First-principles data

amorphous In64Zn22Sn14 oxide by r²SCAN+rVV10 (remark: a learned potential made the glass; this method failed its lab check; its conductivities tend to be low) → k<sub>AF</sub> (T = 300 K) 0.793 W m-1 K-1, thermal diffusivity at 300 K 0.314 mm²/s